- ordered Cs₀.₅K₀.₅ZnSb₀.₇₅P₀.₂₅ (space group Cm), uniaxial [001] strain of +0.8%: r²SCAN energy relative to the unstrained cell 0.437 meV/atom, uniaxial stress, positive in tension 0.598 GPa
- Ge₆Se₅Te (space group C2/m), uniaxial [010] strain of -1%: BEEF-vdW energy relative to the unstrained cell 0.576 meV/atom, uniaxial stress, positive in tension -0.710 GPa
- Sc6BC (space group P2/m), -1.6% biaxial strain in the (001) plane: PET-MAD-S 1.6 (machine-learned potential) energy relative to the unstrained cell 5.155 meV/atom, mean in-plane stress, positive in tension -2.571 GPa
- Ta7Pt6 (space group R-3m), -0.5% uniaxial strain along [11-20]: MACE-MPA-0 (machine-learned potential) energy relative to the unstrained cell 0.356 meV/atom, uniaxial stress, positive in tension -1.407 GPa
- Cd₃S₂Te (space group Cm), +4.5% equibiaxial strain in (001): HSE06 (remark: doubtful: two programs disagree under PBEsol) energy relative to the unstrained cell 29.61 meV/atom
- Fe₃Sn (space group P6₃/mmc), -0.5% equibiaxial strain in (10-10): HSEsol (remark: doubtful) energy relative to the unstrained cell 0.501 meV/atom, mean in-plane stress, positive in tension -0.888 GPa
- Mg₁₄Si₅O₂₄ (space group Pbam), -1% equibiaxial strain in (001): rigid-ion Morse (force field) energy relative to the unstrained cell 1.914 meV/atom, mean in-plane stress, positive in tension -3.104 GPa
- LuCoGa5 (space group P4/mmm), -0.8% uniaxial strain along [110]: MACE-MPA-0 (machine-learned potential) energy relative to the unstrained cell 0.401 meV/atom, uniaxial stress, positive in tension -0.956 GPa
- Cs2NaZnF6 (space group Fm-3m), +0.5% biaxial strain in the (111) plane: HSE06 energy relative to the unstrained cell 0.187 meV/atom, mean in-plane stress, positive in tension 0.345 GPa
- Ga₃BP₂Sb₂ (space group Cm), [100], [010] shear strain component = +4.5%: SevenNet-l3i5 (machine-learned potential) energy relative to the unstrained cell 4.319 meV/atom, shear stress 1.396 GPa
- ordered Sn₀.₈Ge₀.₂S₀.₈Se₁.₂ (space group P3m1), uniaxial [0001] strain of +1.2%: MACE-MPA-0+D3(BJ) (machine-learned potential) energy relative to the unstrained cell 0.340 meV/atom, uniaxial stress, positive in tension 0.377 GPa
- NiAl4 (space group I4/m), +1.2% biaxial strain in the (001) plane: EAM (force field) energy relative to the unstrained cell 1.133 meV/atom, mean in-plane stress, positive in tension 1.025 GPa
- HfTi4C5 (space group R-3m), +3% uniaxial strain along [11-20]: PET-OMat-S (machine-learned potential) energy relative to the unstrained cell 11.37 meV/atom, uniaxial stress, positive in tension 11.47 GPa
- palladium disulfide (PdS₂) (space group Pnnm), +3.6% equibiaxial strain in (100): r²SCAN (remark: doubtful) energy relative to the unstrained cell 17.52 meV/atom
- MgZnO2 (space group C2/m), -1.5% biaxial strain in the (001) plane: rigid-ion Morse (force field) energy relative to the unstrained cell 4.950 meV/atom, mean in-plane stress, positive in tension -5.841 GPa
- Ti₃NbMn₄ (space group Pmmm), [010], [100] shear strain component = +2.25%: PET-OMat-S (machine-learned potential) energy relative to the unstrained cell 1.098 meV/atom, shear stress 1.125 GPa
- AgNi₈In₃ (space group R3m), +1% equibiaxial strain in (10-10): PET-OMat-S (machine-learned potential) energy relative to the unstrained cell 1.464 meV/atom, mean in-plane stress, positive in tension 1.694 GPa
- ordered ZnS₀.₆₂₅Se₀.₂₅Te₀.₁₂₅ (space group P3m1), +0.75% equibiaxial strain in (0001): Stillinger-Weber (force field) energy relative to the unstrained cell 1.306 meV/atom, mean in-plane stress, positive in tension 1.272 GPa
- LaPd₂Al₂ (space group P4/nmm), +1.5% equibiaxial strain in (001): optPBE-vdW energy relative to the unstrained cell 1.500 meV/atom, mean in-plane stress, positive in tension 1.118 GPa
- Ag3GeF7 (space group R3m), -3% uniaxial strain along [11-20]: SevenNet-l3i5 (machine-learned potential) energy relative to the unstrained cell 1.221 meV/atom, uniaxial stress, positive in tension -0.982 GPa
- ordered InGa₀.₅Al₀.₅O₃ (space group Cm), +1% equibiaxial strain in (010): SevenNet-0 (machine-learned potential) energy relative to the unstrained cell 1.811 meV/atom, mean in-plane stress, positive in tension 2.323 GPa
- La3NbO7 (space group Pnma), +2.4% biaxial strain in the (100) plane, other dimensions held: PET-OMat-S (machine-learned potential) energy relative to the unstrained cell 12.63 meV/atom, mean in-plane stress, positive in tension 5.138 GPa
- Al7PAs6 (space group R3m), +2% biaxial strain in the (0001) plane, other dimensions held: PET-MAD-S 1.6 (machine-learned potential) energy relative to the unstrained cell 9.656 meV/atom, mean in-plane stress, positive in tension 3.253 GPa
- ordered Sn₀.₅Ge₀.₂₅Si₀.₂₅ (space group R-3m), +2.4% equibiaxial strain in (11-20): PBEsol (remark: doubtful) energy relative to the unstrained cell 10.03 meV/atom